Calculated properties

* GeH2(OH)-GeH3 germanium cluster model with its Ge-Ge bond oxidized by peroxyacetic acid and HF in aqueous solution, 3 further explicit waters, etchant at 1 mol/L, its parts already together, multistep oxidation: LC-ωPBE-D3(BJ)/SMD//B3LYP-D4 (remark: this method missed its lab check) Gibbs energy of the reactant complex relative to the separated reactants (25 °C) 17.3 kJ/mol, Gibbs energy of the first transition state relative to the separated reactants (Ge-O forms and 2 H transfers, 25 °C) 42.6 kJ/mol, Gibbs energy of the intermediate relative to the separated reactants (adduct, 25 °C) 22.0 kJ/mol, Gibbs energy of the second transition state relative to the separated reactants (Ge-O forms, Ge-Ge breaks, O-O breaks and 2 H transfers, 25 °C) 135.3 kJ/mol, Gibbs energy of the product complex relative to the separated reactants (25 °C) -373.3 kJ/mol
* wet-etch step in which HCl in water breaks the Ga-N bond of the GaN cluster model GaCl2(H2O)-NHGa(OH)2(H2O), 3 further explicit waters, etchant at 1 mol/L, its parts already together, a path on which the metal first binds the new group: ωB97M-V/C-PCM//B3LYP-D4 (remark: this method missed its lab check; includes the metal's uptake of water; the metal may hold too few waters; forms with a further bridge, which can be much lower, were left out) Gibbs energy of the reactant complex relative to the separated reactants (25 °C) -22.7 kJ/mol, Gibbs energy of the first transition state relative to the separated reactants (Ga-Cl forms, 25 °C) -11.2 kJ/mol, Gibbs energy of the intermediate relative to the separated reactants (with the bond whole and a new group other than water on the metal, 25 °C) -42.5 kJ/mol, Gibbs energy of the second transition state relative to the separated reactants (Ga-N breaks, 25 °C) 18.5 kJ/mol, Gibbs energy of the product complex relative to the separated reactants (25 °C) -64.4 kJ/mol
* breaking of the Si-N bond by HF2⁻(aq) in SiN_x modeled as the cluster Si(OH)3-NHSiH3, no further explicit waters, etchant at 1 mol/L, associative path: DLPNO-CCSD(T)/CBS//B3LYP-D4 plus ωB97M-V/SMD solvation (remark: this method missed its lab check; with so few waters the separated reactants lie too high, so the etchant seems too reactive) Gibbs energy of the reactant complex relative to the separated reactants (25 °C) -4.3 kJ/mol, Gibbs energy of the first transition state relative to the separated reactants (Si-F forms, 25 °C) 23.7 kJ/mol, Gibbs energy of the first intermediate relative to the separated reactants (adduct, 25 °C) 7.3 kJ/mol, Gibbs energy of the second transition state relative to the separated reactants (H transfer, 25 °C) 37.9 kJ/mol, Gibbs energy of the second intermediate relative to the separated reactants (adduct, 25 °C) 4.2 kJ/mol, Gibbs energy of the third transition state relative to the separated reactants (Si-N breaks, 25 °C) 8.1 kJ/mol
* the aqueous cleavage of the Sn-O bond of Sn(OH)3-OIn(OH)2(H2O) (a cluster model of an oxide of In, Ga, Zn or Sn, such as IGZO or ITO) by oxalic acid, 3 further explicit waters, etchant at 1 mol/L, a path on which the metal first binds the new group: PBE0-D3(BJ)/SMD//B3LYP-D4 (remark: this method missed its lab check; includes the metal's uptake of water; the metal may hold too few waters; forms with a further bridge, which can be much lower, were left out) Gibbs energy of the reactant complex relative to the separated reactants (25 °C) -46.0 kJ/mol, Gibbs energy of the first transition state relative to the separated reactants (Sn-O forms, 25 °C) -36.8 kJ/mol, Gibbs energy of the intermediate relative to the separated reactants (with the bond whole and a new group other than water on the metal, 25 °C) -95.3 kJ/mol, Gibbs energy of the second transition state relative to the separated reactants (Sn-O breaks and H transfer, 25 °C) -24.3 kJ/mol, Gibbs energy of the product complex relative to the separated reactants (25 °C) -79.6 kJ/mol
* aqueous cleavage of the Ge-Ge bond of Ge(OGeH3)2(GeH3)-GeH3 (a cluster model of germanium under its native oxide) by water, 3 further explicit waters, in pure water, associative path: ωB97M-V/SMD//B3LYP-D4 (remark: this method missed its lab check) Gibbs energy of the reactant complex relative to the separated reactants (25 °C) 12.5 kJ/mol, Gibbs energy of the first intermediate relative to the separated reactants (adduct, 25 °C) 102.6 kJ/mol, Gibbs energy of the second transition state relative to the separated reactants (Ge-Ge breaks, 25 °C) 138.5 kJ/mol, Gibbs energy of the second intermediate relative to the separated reactants (with the bond broken and a new group on the center, 25 °C) 127.1 kJ/mol, Gibbs energy of the product complex relative to the separated reactants (25 °C) -2.4 kJ/mol
* Si-C bond breaking by aqueous F⁻/NH4⁺ etchant in the Si(OH)2F-CH3 cluster model of low-k carbon-doped oxide, 3 further explicit waters, etchant at 1 mol/L, its parts already together, associative path: ωB97M-V/SMD//B3LYP-D4 (remark: this method missed its lab check) Gibbs energy of the reactant complex relative to the separated reactants (25 °C) 11.3 kJ/mol, Gibbs energy of the first transition state relative to the separated reactants (Si-F forms, 25 °C) 33.1 kJ/mol, Gibbs energy of the intermediate relative to the separated reactants (adduct, 25 °C) 18.7 kJ/mol, Gibbs energy of the second transition state relative to the separated reactants (Si-C breaks and H transfer, 25 °C) 169.0 kJ/mol, Gibbs energy of the product complex relative to the separated reactants (25 °C) -87.0 kJ/mol
* aqueous Ge(OH)-OGeOH + H2O2 reaction (Ge–O cleaved, etchant O–O bond preserved, GeO cluster model), 3 further explicit waters, etchant at 1 mol/L, associative path: ωB97M-V/C-PCM//B3LYP-D4 (remark: this method missed its lab check) Gibbs energy of the reactant complex relative to the separated reactants (25 °C) 33.4 kJ/mol, Gibbs energy of the first intermediate relative to the separated reactants (adduct, 25 °C) -4.2 kJ/mol, Gibbs energy of the second transition state relative to the separated reactants (3 H transfers, 25 °C) 33.8 kJ/mol, Gibbs energy of the second intermediate relative to the separated reactants (adduct, 25 °C) 10.6 kJ/mol, Gibbs energy of the product complex relative to the separated reactants (25 °C) -1.5 kJ/mol
* the aqueous cleavage of the Ge-Si bond of Ge(OH)3-SiH3 (a cluster model of SiGe) by HF2⁻ with NH4⁺, 3 further explicit waters, etchant at 1 mol/L, its parts already together, associative path: r2SCAN-D4/SMD//B3LYP-D4 (remark: this method missed its lab check) Gibbs energy of the reactant complex relative to the separated reactants (25 °C) 5.7 kJ/mol, Gibbs energy of the first transition state relative to the separated reactants (Ge-F forms, 25 °C) 34.5 kJ/mol, Gibbs energy of the intermediate relative to the separated reactants (adduct, 25 °C) 20.9 kJ/mol, Gibbs energy of the second transition state relative to the separated reactants (Ge-Si breaks and 2 H transfers, 25 °C) 147.9 kJ/mol, Gibbs energy of the product complex relative to the separated reactants (25 °C) 4.2 kJ/mol
* wet-etch step in which HF in water breaks the Si-O bond of the SiO2 cluster model SiF3-OSi(OH)3, 1 further explicit water, etchant at 1 mol/L, associative path: ωB97M-V/SMD//B3LYP-D4 (remark: this method missed its lab check) Gibbs energy of the reactant complex relative to the separated reactants (25 °C) 24.3 kJ/mol, Gibbs energy of the first transition state relative to the separated reactants (Si-F forms and H transfer, 25 °C) 32.8 kJ/mol, Gibbs energy of the first intermediate relative to the separated reactants (adduct, 25 °C) 21.5 kJ/mol, Gibbs energy of the second transition state relative to the separated reactants (H transfer, 25 °C) 25.7 kJ/mol, Gibbs energy of the product complex relative to the separated reactants (25 °C) 29.3 kJ/mol
* F⁻-induced Si–Si bond scission in the silicon model cluster Si(SiH3)F2–SiH3 in water, 4 further explicit waters, etchant at 1 mol/L, associative path: DLPNO-CCSD(T)/CBS//B3LYP-D4 plus ωB97M-V/SMD solvation (remark: this method missed its lab check) Gibbs energy of the reactant complex relative to the separated reactants (25 °C) 31.0 kJ/mol, Gibbs energy of the first intermediate relative to the separated reactants (adduct, 25 °C) -5.5 kJ/mol, Gibbs energy of the second intermediate relative to the separated reactants (with the bond broken and a new group on the center, 25 °C) 49.5 kJ/mol, Gibbs energy of the third transition state relative to the separated reactants (Si-O forms and 2 H transfers, 25 °C) 60.7 kJ/mol, Gibbs energy of the product complex relative to the separated reactants (25 °C) -128.3 kJ/mol
* breaking of the Si-N bond by HF2⁻(aq) in SiN_x modeled as the cluster Si(NH2)3-NH2, 1 further explicit water, etchant at 1 mol/L, associative path: LC-ωPBE-D3(BJ)/SMD//B3LYP-D4 (remark: this method missed its lab check; with so few waters the separated reactants lie too high, so the etchant seems too reactive) Gibbs energy of the reactant complex relative to the separated reactants (25 °C) 26.8 kJ/mol, Gibbs energy of the first transition state relative to the separated reactants (Si-F forms, 25 °C) 59.8 kJ/mol, Gibbs energy of the intermediate relative to the separated reactants (adduct, 25 °C) -2.3 kJ/mol, Gibbs energy of the second transition state relative to the separated reactants (Si-N breaks, 25 °C) 27.8 kJ/mol, Gibbs energy of the product complex relative to the separated reactants (25 °C) -26.6 kJ/mol
* the aqueous cleavage of the Si-Si bond of SiH(SiH3)2-SiH3 (a cluster model of silicon) by HF with acetic acid, 3 further explicit waters, etchant at 1 mol/L, its parts already together, associative path: r2SCAN-D4/SMD//B3LYP-D4 (remark: this method missed its lab check) Gibbs energy of the reactant complex relative to the separated reactants (25 °C) 25.1 kJ/mol